{"formula": "pristine α-Al2O3(0001)", "case": "surface O atom (bonded to 5 Al; 2.2 Å below the adsorbate-free surface's top heavy atom; one of 2 alike) beside reacted SiF2 (split into Si (on O) and 2 × F (on Al)), θ = 0.73 nm⁻²", "xc": "r²SCAN on r²SCAN+rVV10 geometries", "remark": "other products may be lower", "Bader charge of O (ground state) [e]": -1.70, "Bader charge of O (with the core hole, counting its charge) [e]": -0.99, "range of the initial-state O 1s shifts over the like atoms (highest less lowest) [eV]": 0.20}
{"formula": "low-cristobalite SiO2 (101) facet terminated by single silanols at 4.9/nm²", "case": "surface O atom (bonded to H and Si, and to Zn of the adsorbate; donating an H bond to O; level with the adsorbate-free surface's top heavy atom; one of 2 alike) beside intact adsorbed ZnCl2, θ = 0.61 nm⁻²", "xc": "r²SCAN on r²SCAN+rVV10 geometries", "Bader charge of O (ground state) [e]": -1.45, "Bader charge of O (with the core hole, counting its charge) [e]": -0.89, "range of the initial-state O 1s shifts over the like atoms (highest less lowest) [eV]": 0.13}
{"formula": "hydroxylated monoclinic HfO2(-111), with 2.3 terminal OH and 2.3 bridging OH per nm²", "case": "surface O atom (bonded to 2 H and Hf; donating an H bond to O; 0.4 Å above the adsorbate-free surface's top heavy atom) beside reacted acetic acid (split into C2H3O2 (on Hf) and H (on O)), coverage 0.76 per nm²", "xc": "r²SCAN on r²SCAN+rVV10 geometries", "remark": "other products may be lower", "Bader charge of O (ground state) [e]": -1.33, "Bader charge of O (with the core hole, counting its charge) [e]": -0.98}
{"formula": "InGaZnO4", "sg": "P2/m", "case": "(F_O–N_O) defect complex, defect of net charge 0 at the O position 1.88–2.15 Å from 2 Ga and 1.97 Å from 2 Zn and the O position 1.89–1.90 Å from 2 Ga and 1.99–2.34 Å from 2 Zn, row-wise Ga/Zn order", "xc": "r2SCAN", "Bader charge of O (one atom 3.9 Å from the defect's centre) [e]": -1.28, "Bader charge of In (one atom 4.1 Å from the defect's centre) [e]": 1.94, "Bader charge of O (one atom 4.1 Å from the defect's centre) [e]": -1.30}